Simulation summary

titanium (P6₃/mmc, hexagonal), free-standing [21̄1̄0] nanowire (d = 0.47 nm), 3-atom repeat unit, axial transport at 300 K | PBEsol on rescaled r²SCAN geometries (remark: not checked against measurements) | G_ball 3.53 G₀ | ballistic conductance normalised to cross-sectional area 1.58 ×10¹⁵ S/m² | ballistic conductance per area normalized to the bulk value 2.43 | conductivity normalised by its bulk value at the same constant τ 2.13 | majority-spin fraction of the ballistic conductance 56 %
dimolybdenum nitride (I4₁/amd, tetragonal), free-standing [100] nanowire (d = 0.93 nm), wire stoichiometry Mo₁₆N₈, 24 atoms in the 1D unit cell, temperature 300 K, axial current flow | r²SCAN (remark: not checked against measurements) | G_ball 5.60 G₀ | ballistic conductance normalised to cross-sectional area 0.643 ×10¹⁵ S/m² | ballistic conductance per area normalized to the bulk value 0.697 | conductivity normalised by its bulk value at the same constant τ 0.594
dipalladium silicide (P6̄2m, hexagonal), free-standing [21̄1̄0] nanowire (d = 0.96 nm), wire stoichiometry Pd₂₂Si₁₁, 33 atoms in the 1D unit cell, temperature 300 K, axial current flow | PBEsol + non-self-consistent spin-orbit coupling on rescaled r²SCAN geometries (remark: not checked against measurements; partly reconstructed from the ideal cut) | ballistic conductance for a Fermi level shift of -0.2 eV 1.12 G₀ | ballistic conductance for a Fermi level shift of -0.1 eV 2.39 G₀ | ballistic conductance for a Fermi level shift of +0.1 eV 1.69 G₀ | ballistic conductance for a Fermi level shift of +0.2 eV 1.81 G₀
palladium monosilicide (Pnma, orthorhombic), free-standing [010] nanowire (d = 0.87 nm), wire stoichiometry Pd₇Si₇, 14 atoms in the 1D unit cell, temperature 300 K, axial current flow | PBEsol + non-self-consistent spin-orbit coupling on rescaled r²SCAN geometries (remark: not checked against measurements) | ballistic conductance for a Fermi level shift of -0.2 eV 4.05 G₀ | ballistic conductance for a Fermi level shift of -0.1 eV 2.61 G₀ | ballistic conductance for a Fermi level shift of +0.1 eV 5.14 G₀ | ballistic conductance for a Fermi level shift of +0.2 eV 4.08 G₀
Al₃Os₂ (I4/mmm, tetragonal), free-standing [110] nanowire (d = 0.63 nm), wire stoichiometry Al₆Os₄, 10 atoms in the 1D unit cell, temperature 300 K, axial current flow | r²SCAN (remark: not checked against measurements; magnetic here, unlike the bulk, perhaps spuriously; functionals differ widely on its moments; another spin state competes) | ballistic conductance for a Fermi level shift of -0.2 eV 2.88 G₀ | ballistic conductance for a Fermi level shift of -0.1 eV 2.99 G₀ | ballistic conductance for a Fermi level shift of +0.1 eV 3.25 G₀ | ballistic conductance for a Fermi level shift of +0.2 eV 3.99 G₀
tantalum disilicide (P6₂22, hexagonal), free-standing [21̄1̄0] nanowire (d = 1.18 nm), wire stoichiometry Ta₁₂Si₂₄, 36 atoms in the 1D unit cell, temperature 300 K, axial current flow | r²SCAN (remark: not checked against measurements; partly reconstructed from the ideal cut; magnetic here, unlike the bulk, perhaps spuriously) | ballistic conductance for a Fermi level shift of -0.2 eV 3.06 G₀ | ballistic conductance for a Fermi level shift of -0.1 eV 3.65 G₀ | ballistic conductance for a Fermi level shift of +0.1 eV 2.20 G₀ | ballistic conductance for a Fermi level shift of +0.2 eV 1.84 G₀
HfN (Fm-3m), free-standing 0.61 nm diameter [111] nanowire, 20 atoms per repeat, as Hf10N10, 300 K, current along the wire | PBEsol on rescaled r²SCAN geometries (remark: not checked against measurements; partly reconstructed from the ideal cut; gapped, so only thermal carriers conduct and the value is very unsure; another spin state competes) | G_ball 0.0201 G₀ | ballistic conductance normalised to cross-sectional area 0.0054 ×10¹⁵ S/m² | ballistic conductance per area normalized to the bulk value 0.0044 | conductivity normalised by its bulk value at the same constant τ 0.0003
platinum dialuminide (Fm3̄m, cubic), free-standing [100] nanowire (d = 0.47 nm), wire stoichiometry Al₄Pt₂, 6 atoms in the 1D unit cell, temperature 300 K, axial current flow | PBEsol + non-self-consistent spin-orbit coupling on rescaled r²SCAN geometries (remark: not checked against measurements) | ballistic conductance for a Fermi level shift of -0.2 eV 1.01 G₀ | ballistic conductance for a Fermi level shift of -0.1 eV 1.35 G₀ | ballistic conductance for a Fermi level shift of +0.1 eV 1.61 G₀ | ballistic conductance for a Fermi level shift of +0.2 eV 1.05 G₀
IrAl₃ (P6₃/mmc, hexagonal), free-standing [21̄1̄0] nanowire (d = 0.95 nm), wire stoichiometry Al₁₅Ir₅, 20 atoms in the 1D unit cell, temperature 300 K, axial current flow | PBEsol + non-self-consistent spin-orbit coupling on rescaled r²SCAN geometries (remark: not checked against measurements) | ballistic conductance for a Fermi level shift of -0.2 eV 3.25 G₀ | ballistic conductance for a Fermi level shift of -0.1 eV 3.79 G₀ | ballistic conductance for a Fermi level shift of +0.1 eV 2.96 G₀ | ballistic conductance for a Fermi level shift of +0.2 eV 2.77 G₀
rhodium monosilicide (P2₁3, cubic), free-standing [111] nanowire (d = 1.3 nm), wire stoichiometry Rh₄₂Si₄₂, 84 atoms in the 1D unit cell, temperature 300 K, axial current flow | RPBE on rescaled r²SCAN geometries (remark: not checked against measurements; partly reconstructed from the ideal cut) | G_ball 2.14 G₀ | ballistic conductance normalised to cross-sectional area 0.122 ×10¹⁵ S/m² | ballistic conductance per area normalized to the bulk value 1.16 | conductivity normalised by its bulk value at the same constant τ 0.390
tantalum monocarbide (Fm3̄m, cubic), free-standing [100] nanowire (d = 0.76 nm), wire stoichiometry Ta₉C₉, 18 atoms in the 1D unit cell, temperature 300 K, axial current flow | RPBE on rescaled r²SCAN geometries (remark: not checked against measurements) | G_ball 5.03 G₀ | ballistic conductance normalised to cross-sectional area 0.857 ×10¹⁵ S/m² | ballistic conductance per area normalized to the bulk value 0.922 | conductivity normalised by its bulk value at the same constant τ 0.754
Al₃Pd₂ (P3̄m1, trigonal), free-standing [101̄0] nanowire (d = 1.03 nm), wire stoichiometry Al₂₂Pd₁₆, 38 atoms in the 1D unit cell, temperature 300 K, axial current flow | r²SCAN (remark: not checked against measurements) | G_ball 2.84 G₀ | ballistic conductance normalised to cross-sectional area 0.266 ×10¹⁵ S/m² | ballistic conductance per area normalized to the bulk value 0.485 | conductivity normalised by its bulk value at the same constant τ 0.184
Pt2Si (I4/mmm), free-standing 0.92 nm diameter [110] nanowire, 24 atoms per repeat, as Pt16Si8, 300 K, current along the wire | PBEsol + non-self-consistent spin-orbit coupling on rescaled r²SCAN geometries (remark: not checked against measurements) | ballistic conductance for a Fermi level shift of -0.2 eV 3.20 G₀ | ballistic conductance for a Fermi level shift of -0.1 eV 2.16 G₀ | ballistic conductance for a Fermi level shift of +0.1 eV 2.27 G₀ | ballistic conductance for a Fermi level shift of +0.2 eV 4.31 G₀
HfAl₃ (I4/mmm, tetragonal), free-standing [001] nanowire (d = 0.44 nm), tI8 D0₂₂ lattice, 8 atoms per period, as Al₆Hf₂, at 300 K, current parallel to the wire | RPBE on rescaled r²SCAN geometries (remark: not checked against measurements; partly reconstructed from the ideal cut) | ballistic conductance for a Fermi level shift of -0.2 eV 2.07 G₀ | ballistic conductance for a Fermi level shift of -0.1 eV 1.41 G₀ | ballistic conductance for a Fermi level shift of +0.1 eV 1.01 G₀ | ballistic conductance for a Fermi level shift of +0.2 eV 1.21 G₀
AlSc (Pm3̄m, cubic), free-standing [110] nanowire (d = 0.78 nm), wire stoichiometry Al₆Sc₆, 12 atoms in the 1D unit cell, temperature 300 K, axial current flow | RPBE on rescaled r²SCAN geometries (remark: not checked against measurements) | G_ball 1.20 G₀ | ballistic conductance normalised to cross-sectional area 0.188 ×10¹⁵ S/m² | ballistic conductance per area normalized to the bulk value 0.485 | conductivity normalised by its bulk value at the same constant τ 0.231 | majority-spin fraction of the ballistic conductance 53 %
osmium monosilicide (Pm3̄m, cubic), free-standing [100] nanowire (d = 1.15 nm), wire stoichiometry Os₁₂Si₁₂, 24 atoms in the 1D unit cell, temperature 300 K, axial current flow | RPBE on rescaled r²SCAN geometries (remark: not checked against measurements; run without spin, though it may be magnetic) | G_ball 11.4 G₀ | ballistic conductance normalised to cross-sectional area 0.835 ×10¹⁵ S/m² | ballistic conductance per area normalized to the bulk value 1.83 | conductivity normalised by its bulk value at the same constant τ 0.864
hafnium disilicide (Cmcm, orthorhombic), free-standing [001] nanowire (d = 0.58 nm), wire stoichiometry Hf₂Si₄, 6 atoms in the 1D unit cell, temperature 300 K, axial current flow | r²SCAN (remark: not checked against measurements; its moments are unsure; another spin state competes) | G_ball 2.02 G₀ | ballistic conductance normalised to cross-sectional area 0.588 ×10¹⁵ S/m² | ballistic conductance per area normalized to the bulk value 1.41 | conductivity normalised by its bulk value at the same constant τ 1.31
Ru2Al3 (I4/mmm), free-standing 0.63 nm diameter [100] nanowire, 7 atoms per repeat, as Al4Ru3, 300 K, current along the wire | PBEsol + non-self-consistent spin-orbit coupling on rescaled r²SCAN geometries (remark: not checked against measurements; its moments gain little, and may vanish with more k-points; run without spin, though it may be magnetic) | ballistic conductance for a Fermi level shift of -0.2 eV 5.83 G₀ | ballistic conductance for a Fermi level shift of -0.1 eV 5.42 G₀ | ballistic conductance for a Fermi level shift of +0.1 eV 2.99 G₀ | ballistic conductance for a Fermi level shift of +0.2 eV 3.00 G₀
tantalum heminitride (P3̄m1, trigonal), free-standing [0001] nanowire (d = 0.79 nm), wire stoichiometry Ta₁₂N₆, 18 atoms in the 1D unit cell, temperature 300 K, axial current flow | RPBE on rescaled r²SCAN geometries (remark: not checked against measurements) | ballistic conductance for a Fermi level shift of -0.2 eV 1.23 G₀ | ballistic conductance for a Fermi level shift of -0.1 eV 1.29 G₀ | ballistic conductance for a Fermi level shift of +0.1 eV 1.42 G₀ | ballistic conductance for a Fermi level shift of +0.2 eV 1.86 G₀
rhenium (P6₃/mmc, hexagonal), free-standing [0001] nanowire (d = 0.74 nm), 13-atom repeat unit, axial transport at 300 K | RPBE on rescaled r²SCAN geometries (remark: not checked against measurements) | G_ball 4.68 G₀ | ballistic conductance normalised to cross-sectional area 0.832 ×10¹⁵ S/m² | ballistic conductance per area normalized to the bulk value 0.558 | conductivity normalised by its bulk value at the same constant τ 0.329 | majority-spin fraction of the ballistic conductance 81 %
Nb3Al (Pm-3n), free-standing 0.45 nm diameter [111] nanowire, 8 atoms per repeat, as Al2Nb6, 300 K, current along the wire | r²SCAN (remark: not checked against measurements; partly reconstructed from the ideal cut; magnetic here, unlike the bulk, perhaps spuriously; functionals differ widely on its moments; another spin state competes; another spin state is nearly tied, and may conduct very differently; gapped, so only thermal carriers conduct and the value is very unsure) | G_ball 0.0200 G₀ | ballistic conductance normalised to cross-sectional area 0.0099 ×10¹⁵ S/m² | ballistic conductance per area normalized to the bulk value 0.0097 | conductivity normalised by its bulk value at the same constant τ 0.0046
Ni (Fm-3m), free-standing 0.73 nm diameter [100] nanowire, 14 atoms per repeat, 300 K, current along the wire | r²SCAN on rescaled PBEsol geometries (remark: not checked against measurements; a lower magnetic state may have been missed) | ballistic conductance for a Fermi level shift of -0.2 eV 5.81 G₀ | ballistic conductance for a Fermi level shift of -0.1 eV 6.56 G₀ | ballistic conductance for a Fermi level shift of +0.1 eV 5.13 G₀ | ballistic conductance for a Fermi level shift of +0.2 eV 5.26 G₀
niobium monophosphide (I4₁md, tetragonal), free-standing [110] nanowire (d = 1.58 nm), wire stoichiometry Nb₂₉P₂₉, 58 atoms in the 1D unit cell, temperature 300 K, axial current flow | RPBE on rescaled r²SCAN geometries (remark: not checked against measurements; partly reconstructed from the ideal cut; functionals differ widely on its moments) | ballistic conductance for a Fermi level shift of -0.2 eV 4.78 G₀ | ballistic conductance for a Fermi level shift of -0.1 eV 5.30 G₀ | ballistic conductance for a Fermi level shift of +0.1 eV 4.36 G₀ | ballistic conductance for a Fermi level shift of +0.2 eV 4.33 G₀
zirconium disilicide (Cmcm, orthorhombic), free-standing [100] nanowire (d = 1.32 nm), wire stoichiometry Zr₁₀Si₂₀, 30 atoms in the 1D unit cell, temperature 300 K, axial current flow | r²SCAN (remark: not checked against measurements; partly reconstructed from the ideal cut) | G_ball 3.99 G₀ | ballistic conductance normalised to cross-sectional area 0.227 ×10¹⁵ S/m² | ballistic conductance per area normalized to the bulk value 0.684 | conductivity normalised by its bulk value at the same constant τ 0.253
purple gold (Fm3̄m, cubic), free-standing [110] nanowire (d = 0.77 nm), wire stoichiometry Al₇Au₄, 11 atoms in the 1D unit cell, temperature 300 K, axial current flow | RPBE on rescaled r²SCAN geometries (remark: not checked against measurements) | G_ball 4.71 G₀ | ballistic conductance normalised to cross-sectional area 0.758 ×10¹⁵ S/m² | ballistic conductance per area normalized to the bulk value 1.09 | conductivity normalised by its bulk value at the same constant τ 1.02
TiAl (P4/mmm), free-standing 0.56 nm diameter [100] nanowire, indices of the four-atom cell, 6 atoms per repeat, as Al3Ti3, 300 K, current along the wire | RPBE on rescaled r²SCAN geometries (remark: not checked against measurements; functionals differ widely on its moments) | ballistic conductance for a Fermi level shift of -0.2 eV 2.77 G₀ | ballistic conductance for a Fermi level shift of -0.1 eV 1.70 G₀ | ballistic conductance for a Fermi level shift of +0.1 eV 1.37 G₀ | ballistic conductance for a Fermi level shift of +0.2 eV 1.85 G₀
Ta (Im-3m), free-standing 2.04 nm diameter [100] nanowire, 60 atoms per repeat, 300 K, current along the wire | r²SCAN (remark: not checked against measurements) | G_ball 55.2 G₀ | ballistic conductance normalised to cross-sectional area 1.30 ×10¹⁵ S/m² | ballistic conductance per area normalized to the bulk value 0.740 | conductivity normalised by its bulk value at the same constant τ 0.572
tungsten monocarbide (P6̄m2, hexagonal), free-standing [101̄0] nanowire (d = 1.49 nm), wire stoichiometry W₄₂C₄₂, 84 atoms in the 1D unit cell, temperature 300 K, axial current flow | r²SCAN (remark: not checked against measurements; magnetic here, unlike the bulk, perhaps spuriously; functionals differ widely on its moments; the k-mesh may miscount a channel) | G_ball 3.25 G₀ | ballistic conductance normalised to cross-sectional area 0.145 ×10¹⁵ S/m² | ballistic conductance per area normalized to the bulk value 0.548 | conductivity normalised by its bulk value at the same constant τ 0.131 | majority-spin fraction of the ballistic conductance 44 %